First-principles data

low-density amorphous InGaZnO$_4$ (5.53 g/cm³), In atom (neighbours O at 2.06, 2.10, 2.13, 2.14 and 2.40 Å; nearest metal Ga at 3.22 Å), defect-free, quenched sample 6 / LAK ΔSCF on r²SCAN geometries (remark: not checked against measurements; a learned potential made the glass) / ΔE$_B$(In 3d) with respect to the pristine-film In average 0.07 eV